DFT-r2SCAN predicts that Lu2Ni2In in Cmmm, No. 65 has an interband ε2 (3 eV) of 11 and an interband ε2 (5 eV) of 7.2.
DFT-r2SCAN gives PaPuGa6 in P-6m2, No. 187 an interband ε2 (0.5 eV) of 78, an interband ε2 (0.75 eV) of 56, an interband ε2 (1 eV) of 47, an interband ε2 (1.25 eV) of 41, an interband ε2 (1.5 eV) of 36 and an interband ε2 (2 eV) of 27.